Relaxed structures from a DFT study of Ni on Si's site at the C core of the 90° Shockley partial in SiC (F-43m)

They can include metastable forms and reference structures, such as a clean host or a free molecule. Learned potentials proposed many of the starting structures, and made any amorphous part.

The defect in the dipole's cell (C288NiSi287, net moment 2 μB), relaxed in r2SCAN:
576
Lattice="15.0888 -15.1411 0.0158 16.9147 15.1411 -0.0209 0 0 12.3218" pbc="T T T"
Si 17.459 -12.283 0.011
C 12.054 -10.415 0.01
Si 13.837 -9.778 0.009
C 8.443 -7.883 0.016
Si 15.609 -7.253 0.005
C 15.642 -5.362 0.006
C 20.928 -5.375 0.008
Si 22.704 -4.786 0.029
Si 6.601 -4.694 0.011
Si 17.428 -4.73 0.007
C 22.75 -2.9 0.031
C 27.847 -2.918 0.009
C 6.524 -2.803 0.006
C 17.531 -2.841 0.004
Si 2.875 -2.194 0.011
Si 14.031 -2.197 0.002
Si 19.325 -2.213 0
C 2.615 -0.306 0.032
C 14.292 -0.314 0.003
Si 0.81 0.323 0.004
Si 6.05 0.363 0.016
C 16.277 2.212 -0.002
C 27.267 2.156 0.005
Si 18.078 2.845 -0.006
Si 29.043 2.829 -0.007
Si 12.824 2.898 -0.001
C 18.154 4.735 0
C 23.549 4.679 0.027
C 12.869 4.763 0.006
Si 25.351 5.329 0.004
Si 14.63 5.378 0.003
Si 19.95 5.355 0.004
C 9.347 7.235 0.002
C 14.639 7.255 0.006
C 19.968 7.254 0.002
Si 11.11 7.849 0.023
Si 16.402 7.889 0
Si 21.757 7.888 0.006
C 16.366 9.775 -0.003
C 21.732 9.79 -0.004
Si 12.837 10.353 0.01
Si 18.129 10.41 -0.007
C 18.031 12.3 -0.015
Si 14.471 12.907 -0.017
Si 10.913 0.5 0.138
Si 23.541 2.751 0.064
C 11.099 9.71 0.059
Si 24.521 -2.33 0.173
C 25.055 -0.505 0.607
Si 8.813 0.505 1.165
C 26.59 -0.496 1.316
C 9.409 -2.732 1.448
C 13.052 -12.935 1.546
Si 14.814 -12.295 1.55
C 14.739 -10.405 1.548
C 20.032 -10.365 1.53
Si 16.507 -9.77 1.547
C 11.13 -7.887 1.546
C 16.492 -7.883 1.545
C 21.778 -7.88 1.536
Si 12.93 -7.253 1.547
Si 18.263 -7.248 1.543
C 12.965 -5.352 1.547
C 18.291 -5.366 1.544
C 7.55 -5.297 1.547
Si 20.066 -4.751 1.547
Si 9.367 -4.661 1.508
Si 14.769 -4.728 1.546
C 20.145 -2.866 1.541
C 14.874 -2.836 1.548
Si 11.336 -2.152 1.526
Si 16.69 -2.201 1.541
C 22.169 -0.381 1.49
C 16.932 -0.315 1.527
Si 18.757 0.316 1.5
Si 30.173 0.312 1.511
C 3.261 2.231 1.533
C 13.648 2.219 1.54
C 18.958 2.203 1.529
C 8.449 2.319 1.465
Si 20.793 2.806 1.534
Si 4.983 2.906 1.516
Si 10.201 2.945 1.524
Si 15.425 2.851 1.54
C 15.496 4.737 1.542
C 20.846 4.711 1.543
C 26.244 4.666 1.539
C 10.222 4.792 1.539
Si 6.699 5.404 1.506
Si 11.992 5.379 1.545
Si 17.275 5.37 1.541
C 17.292 7.26 1.541
C 22.668 7.252 1.549
Si 13.751 7.872 1.549
Si 19.072 7.892 1.54
C 19.043 9.788 1.536
Si 15.467 10.395 1.538
Si 20.822 10.432 1.535
C 15.372 12.281 1.525
Si 17.11 12.931 1.524
C 16.887 14.822 1.518
Si 11.132 -9.804 1.552
Si 23.55 -7.293 1.55
Si 7.545 -7.231 1.559
C 23.544 -5.446 1.57
Si 25.295 -4.843 1.628
C 3.825 -2.812 1.555
Si 21.921 -2.271 1.558
Si 26.965 -2.332 1.556
Si 5.61 -2.143 1.568
C 5.336 -0.256 1.613
C 11.756 -0.301 1.589
Si 3.48 0.345 1.563
Si 13.499 0.328 1.558
Si 26.269 2.726 1.552
Si 22.655 5.328 1.567
C 11.994 7.24 1.559
C 13.721 9.748 1.552
C 25.264 -2.999 1.717
C 24.383 2.105 1.656
Si 23.919 0.23 1.869
C 9.091 -0.277 2.892
Si 8.6 -2.103 3.021
C 29.278 -0.336 3.011
Si 21.338 0.27 3.018
Si 27.401 0.263 2.964
Si 7.579 2.948 3.014
C 7.581 4.803 3.041
C 15.715 -12.925 3.089
Si 17.465 -12.285 3.092
C 12.051 -10.422 3.088
C 17.396 -10.401 3.086
Si 13.835 -9.782 3.087
Si 19.151 -9.759 3.08
C 8.442 -7.884 3.096
C 13.824 -7.887 3.086
C 19.133 -7.886 3.082
Si 15.608 -7.255 3.084
Si 20.897 -7.272 3.079
Si 10.237 -7.231 3.084
C 15.644 -5.365 3.084
C 20.902 -5.414 3.084
C 10.256 -5.303 3.071
Si 22.67 -4.847 3.093
Si 12.079 -4.704 3.086
Si 17.429 -4.733 3.082
Si 6.652 -4.637 3.093
C 22.673 -3.02 3.09
C 27.849 -2.905 3.104
C 12.162 -2.806 3.096
C 17.531 -2.845 3.08
C 6.646 -2.668 3.091
Si 2.867 -2.197 3.089
Si 14.02 -2.19 3.09
Si 19.321 -2.22 3.077
C 2.623 -0.306 3.087
C 14.294 -0.307 3.111
C 19.543 -0.332 3.056
Si 0.822 0.324 3.07
Si 10.864 0.345 3.091
Si 16.101 0.326 3.086
C 11.016 2.234 3.059
C 16.284 2.214 3.078
C 21.657 2.158 3.096
C 27.243 2.162 3.065
C 5.822 2.353 3.068
Si 18.085 2.844 3.073
Si 29.032 2.819 3.06
Si 12.79 2.853 3.076
C 12.849 4.733 3.084
C 18.159 4.737 3.078
C 23.546 4.681 3.128
Si 25.352 5.327 3.086
Si 9.345 5.398 3.073
Si 14.62 5.362 3.082
Si 19.957 5.359 3.082
C 14.633 7.244 3.086
C 9.342 7.25 3.082
C 19.978 7.265 3.08
Si 11.111 7.845 3.103
Si 16.399 7.883 3.081
Si 21.772 7.905 3.085
C 11.095 9.697 3.132
C 16.364 9.771 3.078
C 21.763 9.829 3.075
Si 12.83 10.356 3.096
Si 18.127 10.407 3.074
C 18.026 12.297 3.065
Si 14.465 12.916 3.057
Si 6.014 0.502 3.215
Si 23.532 2.756 3.185
Si 24.355 -2.352 3.269
C 23.843 -0.515 3.732
Si 8.106 0.511 4.25
C 22.302 -0.501 4.403
C 26.732 -0.383 4.548
C 8.438 2.321 4.549
C 13.038 -12.938 4.622
Si 14.809 -12.3 4.627
C 14.735 -10.409 4.628
C 20.03 -10.362 4.63
Si 11.15 -9.781 4.629
Si 16.505 -9.773 4.627
C 11.14 -7.873 4.623
C 16.489 -7.886 4.625
C 21.78 -7.878 4.62
Si 18.26 -7.253 4.621
Si 23.55 -7.283 4.637
Si 7.544 -7.232 4.637
Si 12.935 -7.248 4.625
C 12.97 -5.352 4.621
C 18.285 -5.373 4.622
C 23.545 -5.429 4.636
C 7.549 -5.301 4.633
Si 20.058 -4.764 4.619
Si 9.364 -4.663 4.623
Si 14.772 -4.729 4.622
C 20.131 -2.889 4.619
C 3.807 -2.831 4.623
C 14.881 -2.84 4.623
C 9.401 -2.735 4.619
Si 21.903 -2.328 4.609
Si 26.959 -2.275 4.633
Si 16.692 -2.202 4.619
Si 5.575 -2.144 4.628
C 16.936 -0.316 4.62
Si 3.418 0.336 4.646
Si 13.435 0.34 4.647
Si 18.738 0.32 4.601
Si 30.152 0.309 4.571
C 3.254 2.23 4.622
C 13.636 2.221 4.621
C 18.947 2.208 4.616
Si 15.422 2.848 4.617
Si 20.774 2.821 4.62
Si 26.339 2.805 4.637
Si 4.979 2.911 4.62
Si 10.195 2.899 4.597
C 15.494 4.735 4.622
C 20.84 4.721 4.627
C 26.279 4.71 4.622
C 10.219 4.763 4.607
Si 22.648 5.34 4.649
Si 6.7 5.402 4.593
Si 11.986 5.368 4.625
Si 17.275 5.366 4.619
C 11.991 7.233 4.638
C 17.291 7.256 4.62
C 22.665 7.259 4.63
Si 13.751 7.866 4.627
Si 19.071 7.887 4.62
C 13.722 9.74 4.627
C 19.039 9.781 4.614
Si 15.466 10.396 4.616
Si 20.816 10.422 4.614
C 15.37 12.286 4.603
Si 17.11 12.932 4.602
C 16.889 14.825 4.584
Si 25.302 -4.831 4.685
C 25.277 -2.978 4.742
Si 11.293 -2.154 4.651
C 5.163 -0.282 4.681
C 11.574 -0.27 4.694
C 24.557 2.139 4.741
Si 24.987 0.255 4.954
C 7.825 -0.283 5.96
Si 21.509 0.26 6.044
Si 19.325 -2.212 6.145
Si 8.319 -2.137 6.093
C 19.629 -0.332 6.099
C 29.36 -0.34 6.126
Si 27.566 0.261 6.082
C 21.688 2.157 6.137
C 5.874 2.258 6.144
Si 7.588 2.935 6.101
C 7.58 4.79 6.127
Si 9.348 5.382 6.145
C 18.031 12.299 6.146
Si 14.47 12.907 6.144
C 15.709 -12.925 6.17
Si 17.459 -12.283 6.172
C 12.055 -10.415 6.171
C 17.396 -10.395 6.168
Si 13.837 -9.778 6.17
Si 19.149 -9.74 6.162
C 8.443 -7.882 6.178
C 13.824 -7.883 6.167
C 19.139 -7.866 6.163
Si 15.609 -7.253 6.166
Si 10.241 -7.24 6.164
Si 20.909 -7.249 6.16
C 15.641 -5.362 6.164
C 20.925 -5.376 6.161
C 10.271 -5.328 6.151
Si 22.7 -4.788 6.179
Si 6.601 -4.694 6.172
Si 12.089 -4.715 6.162
Si 17.427 -4.73 6.158
C 22.749 -2.901 6.181
C 27.846 -2.918 6.169
C 6.524 -2.803 6.167
C 12.193 -2.824 6.161
C 17.531 -2.841 6.158
Si 2.875 -2.194 6.172
Si 14.031 -2.197 6.163
C 2.615 -0.307 6.193
C 14.292 -0.314 6.164
Si 0.81 0.323 6.165
Si 16.091 0.324 6.152
Si 6.05 0.362 6.177
C 16.277 2.212 6.159
C 27.268 2.156 6.166
C 11.072 2.344 6.153
Si 18.078 2.845 6.155
Si 23.543 2.753 6.226
Si 29.044 2.829 6.155
Si 12.824 2.898 6.161
C 18.154 4.735 6.162
C 23.549 4.681 6.19
C 12.869 4.763 6.166
Si 25.351 5.33 6.165
Si 14.63 5.378 6.164
Si 19.95 5.355 6.166
C 9.347 7.232 6.151
C 14.639 7.255 6.167
C 19.968 7.254 6.163
Si 11.108 7.849 6.179
Si 16.402 7.888 6.161
Si 21.757 7.888 6.168
C 11.093 9.711 6.204
C 16.366 9.775 6.157
C 21.732 9.79 6.157
Si 12.833 10.353 6.165
Si 18.129 10.41 6.154
Si 24.519 -2.33 6.332
Si 10.913 0.5 6.299
C 25.055 -0.507 6.767
Si 8.813 0.505 7.326
C 26.589 -0.497 7.477
C 9.409 -2.732 7.609
C 22.165 -0.384 7.647
C 8.449 2.319 7.626
C 13.053 -12.935 7.707
Si 14.815 -12.294 7.711
C 14.74 -10.404 7.709
C 20.034 -10.363 7.691
Si 11.131 -9.805 7.712
Si 16.509 -9.768 7.707
C 11.13 -7.887 7.708
C 16.495 -7.882 7.706
C 21.783 -7.878 7.695
Si 12.93 -7.253 7.708
Si 23.556 -7.296 7.71
Si 7.545 -7.231 7.72
Si 18.265 -7.243 7.701
C 23.577 -5.468 7.653
C 12.966 -5.352 7.708
C 18.286 -5.364 7.698
C 7.55 -5.297 7.708
Si 9.367 -4.661 7.669
Si 14.771 -4.729 7.707
Si 20.062 -4.731 7.687
C 20.13 -2.857 7.69
C 3.825 -2.812 7.716
C 14.876 -2.836 7.708
Si 21.903 -2.279 7.699
Si 26.963 -2.333 7.717
Si 11.337 -2.152 7.687
Si 16.692 -2.203 7.699
Si 5.61 -2.143 7.729
C 11.756 -0.3 7.75
C 16.934 -0.317 7.687
Si 3.481 0.345 7.724
Si 13.499 0.328 7.72
Si 18.757 0.314 7.658
Si 30.173 0.312 7.672
C 3.261 2.232 7.694
C 13.648 2.219 7.702
C 18.959 2.201 7.689
Si 26.269 2.724 7.713
Si 20.793 2.804 7.694
Si 4.984 2.907 7.677
Si 10.201 2.945 7.685
Si 15.425 2.851 7.701
C 15.496 4.737 7.703
C 20.846 4.709 7.704
C 26.243 4.664 7.7
C 10.222 4.793 7.698
Si 22.654 5.327 7.728
Si 6.7 5.405 7.667
Si 11.991 5.38 7.705
Si 17.275 5.369 7.702
C 11.992 7.241 7.717
C 17.292 7.26 7.702
C 22.668 7.252 7.71
Si 13.75 7.872 7.708
Si 19.072 7.892 7.702
C 13.718 9.749 7.71
C 19.042 9.788 7.697
Si 15.465 10.395 7.698
Si 20.822 10.432 7.696
C 15.371 12.281 7.685
Si 17.109 12.931 7.685
C 16.887 14.823 7.68
Si 25.297 -4.848 7.79
C 5.336 -0.256 7.774
C 24.381 2.1 7.818
C 25.262 -3.005 7.876
Si 23.916 0.22 8.027
C 9.091 -0.277 9.053
Si 27.401 0.261 9.124
C 15.717 -12.923 9.25
C 12.051 -10.423 9.249
C 17.401 -10.394 9.247
Si 13.835 -9.782 9.248
Si 19.159 -9.752 9.241
C 13.825 -7.886 9.247
C 19.143 -7.869 9.243
Si 15.61 -7.254 9.246
Si 20.924 -7.258 9.238
Si 10.236 -7.232 9.245
C 15.646 -5.364 9.245
C 20.848 -5.377 9.24
C 10.256 -5.303 9.232
Si 12.08 -4.704 9.247
Si 17.432 -4.732 9.243
C 17.531 -2.845 9.241
Si 2.867 -2.196 9.25
Si 19.318 -2.219 9.238
Si 8.6 -2.103 9.182
C 2.624 -0.305 9.248
C 19.541 -0.333 9.217
C 29.277 -0.337 9.172
Si 0.823 0.325 9.231
Si 16.102 0.325 9.246
Si 21.335 0.264 9.179
C 11.015 2.236 9.22
C 16.285 2.212 9.239
C 27.243 2.16 9.225
C 5.823 2.354 9.229
Si 18.085 2.842 9.234
Si 29.033 2.818 9.221
Si 7.579 2.949 9.175
Si 12.79 2.854 9.237
C 12.848 4.734 9.244
C 18.159 4.736 9.239
C 7.582 4.804 9.202
Si 25.351 5.325 9.247
Si 9.347 5.398 9.234
Si 14.619 5.363 9.243
Si 19.956 5.358 9.243
C 9.345 7.249 9.242
C 14.631 7.244 9.246
C 19.978 7.265 9.241
Si 16.397 7.883 9.242
Si 21.772 7.905 9.246
C 16.362 9.771 9.238
C 21.763 9.829 9.236
Si 18.126 10.407 9.235
C 18.026 12.297 9.225
Si 14.465 12.916 9.217
Si 17.468 -12.282 9.253
C 8.442 -7.885 9.257
Ni 22.683 -4.876 9.256
Si 6.652 -4.637 9.254
C 22.628 -3.003 9.256
C 27.848 -2.905 9.264
C 12.163 -2.806 9.257
C 6.646 -2.668 9.252
Si 14.022 -2.191 9.251
C 14.295 -0.308 9.272
Si 10.864 0.346 9.252
C 21.657 2.153 9.257
Si 23.53 2.752 9.344
C 23.545 4.678 9.289
Si 11.112 7.845 9.264
C 11.099 9.695 9.293
Si 12.831 10.355 9.256
Si 24.356 -2.397 9.429
Si 6.014 0.503 9.376
C 23.836 -0.542 9.889
Si 8.106 0.512 10.411
C 22.289 -0.51 10.569
C 26.732 -0.386 10.709
Si 30.153 0.309 10.731
C 8.438 2.321 10.71
C 16.889 14.826 10.745
C 13.039 -12.938 10.783
Si 14.809 -12.299 10.789
C 14.736 -10.408 10.789
C 20.033 -10.358 10.791
Si 11.149 -9.783 10.79
Si 16.506 -9.771 10.788
C 11.14 -7.875 10.784
C 16.492 -7.884 10.786
C 21.785 -7.873 10.781
Si 23.557 -7.281 10.795
Si 7.544 -7.233 10.798
Si 12.935 -7.249 10.785
Si 18.263 -7.247 10.785
C 12.971 -5.353 10.782
C 18.283 -5.371 10.789
C 7.549 -5.301 10.793
Si 9.364 -4.663 10.784
Si 14.774 -4.729 10.785
Si 20.059 -4.744 10.798
C 20.117 -2.881 10.791
C 3.807 -2.831 10.784
C 14.883 -2.84 10.785
C 9.402 -2.735 10.78
Si 21.886 -2.335 10.794
Si 26.96 -2.277 10.794
Si 11.294 -2.154 10.812
Si 16.694 -2.203 10.783
Si 5.575 -2.144 10.789
C 5.163 -0.281 10.842
C 16.937 -0.318 10.782
Si 3.419 0.337 10.807
Si 13.435 0.34 10.808
Si 18.738 0.317 10.765
C 3.255 2.232 10.783
C 13.636 2.221 10.781
C 18.947 2.206 10.778
Si 15.422 2.847 10.778
Si 20.774 2.818 10.782
Si 26.337 2.799 10.797
Si 4.98 2.913 10.78
Si 10.195 2.9 10.759
C 15.494 4.735 10.782
C 20.839 4.719 10.788
C 26.277 4.706 10.783
C 10.218 4.765 10.77
Si 22.647 5.339 10.809
Si 6.702 5.405 10.754
Si 11.985 5.369 10.787
Si 17.275 5.366 10.78
C 11.991 7.234 10.8
C 17.291 7.256 10.781
C 22.665 7.258 10.791
Si 13.75 7.866 10.789
Si 19.071 7.887 10.781
C 13.721 9.741 10.79
C 19.038 9.781 10.775
Si 15.465 10.396 10.777
Si 20.816 10.422 10.775
C 15.37 12.287 10.763
Si 17.11 12.933 10.763
C 23.588 -5.445 10.876
Si 25.316 -4.838 10.853
C 25.28 -2.984 10.907
C 11.574 -0.27 10.855
C 24.551 2.127 10.898
Si 24.986 0.24 11.114
C 7.825 -0.283 12.121
Si 21.507 0.26 12.213
Si 27.566 0.261 12.243
C 15.709 -12.925 12.331
C 17.396 -10.395 12.329
Si 19.15 -9.739 12.323
C 13.824 -7.883 12.328
C 19.14 -7.866 12.324
Si 10.241 -7.241 12.325
Si 20.91 -7.248 12.321
C 10.271 -5.328 12.311
Si 12.089 -4.715 12.323
C 12.193 -2.824 12.322
Si 8.319 -2.137 12.254
C 19.628 -0.332 12.267
C 29.36 -0.339 12.287
Si 16.091 0.324 12.313
C 21.687 2.158 12.299
C 5.874 2.258 12.305
C 11.072 2.345 12.314
Si 7.588 2.936 12.262
C 7.58 4.792 12.288
Si 9.348 5.384 12.309
